First-principles data

HSE06 on r2SCAN geometries run on low-density amorphous InGaZnO4 (5.24 g/cm³), O atom (bonded to 3 Ga at 1.87 to 1.91 Å), no defects, quench #4 (remark: such values missed their lab check; a learned potential made the glass) finished: ¹⁷O C_Q = 5.87 MHz
rev-vdW-DF2//r2SCAN+rVV10 run on amorphous Si3N4 with 4.3 NH2 and 4.3 NH per 100 Å² of surface, reaction [C2H3O2]* + Hf(OtBu)4 → OtBu* + [C2H3O2]Hf(OtBu)3 (Hf(OtBu)4 = tetrakis(tert-butoxo)hafnium) at a full inhibitor layer of acetic acid (bound by AcOH + NH2* → C2H3O2* + NH3; 4.3 per nm²), simulation cell cross-section 1.16 nm² (remark: not checked against measurements; a higher saddle may lie on the way; crowded by its periodic images; from a constrained structure, not a true saddle; its edge-sharing tetrahedra may be unusually reactive; one patch of a glass that a learned potential made; the slab has a lower form) finished: ETS − EIS, with the adsorbed state as initial state (IS) = 2.80 eV
HSE06 + Boltzmann transport with a constant mean free path run on LaRh2B2C in I4/mmm, #139, at the r2SCAN equilibrium geometry (remark: the same calculation in r2SCAN missed its lab check) finished: single-band carrier concentration at 295 K from the absolute value of the mean RH = 3.33 ×10²² cm⁻³, Hall mobility μH at 295 K per nanometer of mean free path = 1.25 cm2/V·s
r2SCAN+rVV10 run on clean Pt(111) surface, reaction Mo(cht)(CO)3 → Mo(cht)(CO)2* + CO* (Mo(cht)(CO)3 = tricarbonyl(cycloheptatriene)molybdenum), simulation cell cross-section 1.07 nm² (remark: this method missed its lab check on barriers; a lower, reacted state exists; crowded by its periodic images; its electronic state is in doubt; the adsorbed molecule has a nearly broken bond) finished: ETS − EIS, with the adsorbed state as initial state (IS) = 0.61 eV
DFT (PBEsol) run on Mo self-diffusion along the Σ19 (116)[1-10] symmetric tilt grain boundary in bcc Mo (remark: the same calculation in r2SCAN missed its lab check) finished: V_Mo migration barrier along [1-10] = 0.56 eV, V_Mo migration barrier along [33-1] = 2.09 eV, Mo SIA migration energy along [1-10] = 0.77 eV
HSE06-D3(BJ)//r2SCAN+rVV10 run on amorphous Al2O3 with 7.2 OH/nm², reaction BuCCH → C6H9* + H* (by C-H scission; BuCCH = 1-hexyne), simulation cell cross-section 1.11 nm² (remark: r2SCAN+rVV10 missed its lab check on barriers; a lower path may exist; one patch of a glass that a learned potential made; the slab has a lower form) finished: ETS relative to the separated reactants = 0.45 eV
transition-state theory on HSE06-D3(BJ)//r2SCAN+rVV10 run on otherwise clean Si(001)-2×1 with in-plane strain ε∥ = −3.0%, reaction H* + H* → H2(g) (recombinative desorption) at the two atoms of one dimer (Si-H and Si-H), periodic surface cell, 2.22 nm² (remark: r2SCAN+rVV10 missed its lab check on barriers) finished: log10[k(400 °C)/s⁻¹] = -4.1, log10[k(600 °C)/s⁻¹] = 0.0, log10[k(800 °C)/s⁻¹] = 2.5, log10[k(1000 °C)/s⁻¹] = 4.2
r2SCAN ΔSCF on r2SCAN+rVV10 geometries run on hydroxylated α-cristobalite SiO2(101) (single silanols, 4.9 OH/nm²), O atom (in a molecule with no bond to the surface; bonded to S; accepting 2 H bonds from O) of intact adsorbed MeSO3H, surface coverage 0.61 nm⁻² (remark: its lab check passed, but had no case like this) finished: O 1s XPS binding energy referred to the vacuum level of the surface before adsorption and calibrated to a single measured peak = 537.99 eV, XPS chemical shift of O 1s from the substrate component = 0.02 eV, initial-state contribution to the O 1s core-level shift relative to the substrate peak = 0.01 eV, final-state (screening) contribution to the O 1s binding energy shift from the substrate line = 0.01 eV
r2SCAN+rVV10 run on a 6-atom Ag cluster on Ru(0001), unreacted with the surface (remark: this method missed its lab check; the program warned about an electronic state) finished: energy of the heaped or upright form less the flat-lying form = 0.69 eV
optB88-vdW//rev-vdW-DF2 run on reaction Rh(EtCp)(CO)2* → Rh(EtCp)(CO)* + CO* on Rh(111) (remark: this method puts whole depositions too far uphill) finished: ΔrE for separately adsorbed species = -0.49 eV
rev-vdW-DF2 run on N_Ti defect 3.1 Å beneath the Si/Ti-terminated (210) surface of TiSi, axes b < c < a, N relaxes off the site finished: signed vertical distance of N above the clean slab's top atoms = -2.09 Å, deviation of the nitrogen atom from the regular lattice position = 1.72 Å, distance between N and the closest Si atom = 1.82 Å, distance between N and the closest Ti atom = 1.94 Å, Bader charge of the nitrogen atom = -1.68 e, maximum relaxation distance of any host atom = 0.45 Å
r2SCAN meta-GGA run on bixbyite In2O3, Tc_{In} center, ground-state configuration in each charge state (remark: the supercell may bias an open shell's anisotropy; not checked against measurements) finished: biaxial strain coefficient of the defect formation energy ((001) plane, tensile positive), lowest value over all orientations, charge state +3, Fermi energy at the valence-band edge = -35 meV/%, biaxial strain coefficient of the defect formation energy ((001) plane, tensile positive), highest value over all orientations, charge state +3, Fermi energy at the valence-band edge = -3 meV/%, dE_f/dε for uniaxial stress ∥ [110] (ε > 0 in tension, q = +3, EF = E_VBM, min. over orientations) = -22 meV/%, strain coefficient of the formation energy (tension positive) for uniaxial loading along [110] with free lateral relaxation, most positive over orientations, charge +3, Fermi level at EV = -1 meV/%
HSE06 on r2SCAN geometries run on amorphous 1:3:6 indium-gallium-zinc oxide, O atom (bonded to 2 Ga and 1 Zn; 3.01 Å from the defect) at an O vacancy holding two H (charge +2; as one H on metal and a hydroxyl; the missing O was bonded to 1 Ga and 3 Zn; nearest metals Ga at 1.8 Å, Zn at 2.1 Å, Zn at 2.3 Å, Zn at 2.8 Å and Zn at 3.3 Å) (remark: such values missed their lab check; a learned potential made the glass; the structure isn't a minimum in HSE06) finished: ¹⁷O C_Q = 5.75 MHz
HSE06 hybrid DFT run on substitutional nitrogen impurity (N_O) in amorphous Ga2O3, at the position of a host O atom formerly bound to Ga (1.82 Å), Ga (1.87 Å) and Ga (2.16 Å) (remark: a learned potential made the glass; not checked against measurements, and a related check on crystals missed; the RPA puts such levels lower in energy; one site in one model) finished: (+/-) defect level below the bottom of the conduction band = 1.64 eV
r2SCAN+rVV10 run on bare Ir(111), C atom (in C2H6NSi; bonded to 3 H and N; one of 2 alike) of reacted SiH3(NMe2) (split into C2H6NSi (on Ir) and 3 × H (on Ir)), coverage 0.98 per nm² (remark: other products may be lower) finished: shortest C–H bond length = 1.09 Å, largest bond length d(C–H) = 1.10 Å, length of the C–N bond = 1.45 Å, Δz above the uppermost heavy atom of the adsorbate-free surface = 4.2 Å
ωB97M-V//ωB97X-D3(BJ) run on gas-phase dissociative electron attachment e⁻ + InMe(OH)2 → In(OH)2⁻ + CH3 (remark: not checked against measurements) finished: reaction threshold energy from thermochemistry at 0 K = 0.29 eV